FePO4 (Imma) (double counting: following, bands: pbesol, kelvin: 600, wavelength: 633) was studied in PBEsol+DMFT at 600 K with no U on the anions, where its paramagnetic band gap in the DMFT optical calculation equals 3.8 eV, its reflectance at a wavelength of 633 nm from dynamical mean-field theory equals 7 %, its α(633 nm) from DMFT equals 0.0 per μm, its threshold energy hν for an absorption coefficient of 5 per μm (insulator, DMFT) equals 4.6 eV and its α<sub>sol</sub> (200 nm film, DMFT) equals 0.0 %. Within r2SCAN+DMFT at 600 K with no U on the anions, rhombohedral CrScO<sub>3</sub> (R3c) (double counting: following, bands: r2scan, kelvin: 600, wavelength: 633) is found to have a paramagnetic band gap in the DMFT optical calculation of 2.5 eV, a reflectance at a wavelength of 633 nm from dynamical mean-field theory of 17 %, an α(633 nm) from DMFT of 0.0 per μm, a threshold energy hν for an absorption coefficient of 5 per μm (insulator, DMFT) of 2.6 eV and a DMFT solar absorptance of an insulating film 200 nm thick of 15 %. rhombohedral GaFeBi<sub>2</sub>O<sub>6</sub> (R3) (double counting: following, bands: pbesol, kelvin: 600, wavelength: 633) was studied in PBEsol+DMFT at 600 K with no U on the anions, where its paramagnetic band gap in the DMFT optical calculation equals 2.4 eV, its reflectance at a wavelength of 633 nm from dynamical mean-field theory equals 20 %, its α(633 nm) from DMFT equals 0.0 per μm, its threshold energy hν for an absorption coefficient of 5 per μm (insulator, DMFT) equals 3.0 eV and its DMFT solar absorptance of an insulating film 200 nm thick equals 8 %. cubic VIn<sub>3</sub>O<sub>6</sub> (Ia-3) (double counting: following, bands: r2scan, kelvin: 600, wavelength: 633) was studied in r2SCAN+DMFT at 600 K with no U on the anions (remark: as a metal, which may be false), where its paramagnetic band gap in the DMFT optical calculation equals 0.0 eV, its reflectance at a wavelength of 633 nm from dynamical mean-field theory equals 16 %, its α(633 nm) from DMFT equals 2.4 per μm, its DMFT optical spectral weight below 0.5 eV relative to band theory equals 3 %, its α<sub>sol</sub> (flat metal surface, DMFT) equals 84 % and its visible light transmittance of a 10 nm metal film (DMFT) equals 88 %.